Crystal	Space group	Case	Method	Remark	Substitution energy E_sub [eV]
Al2 As1 Ga2 N3	P1, #1	Si_{As} defect (next to 1 Al and 3 Ga), 1 out of 4	HSE06	doubtful: it includes the strain energy of another functional's geometry	0.98
Y8Ge5Sn	I-4	Sb substituting for Ge (site 1 of 2), 1 in 10	MACE-MPA-0 (machine-learned potential)	-	-0.44